[r²SCAN on HSE06 geometries] diamond cubic Si (Fd-3m), Zn on Si's site next to a vacancy of Si, charge -2, spin 1, about C3v symmetry, nucleus: Si with 3 Si at 2.33 to 2.36 Å and 1 Zn at 2.38 Å, 4.33 Å from the atom with the most spin, mean of 3 alike (remark: the isotropic part lacks core polarization): ²⁹Si isotropic hyperfine coupling constant = -12.3 MHz, ²⁹Si anisotropic HFCC A_aniso (A∥ = A_iso + 2A_aniso) = -2.20 MHz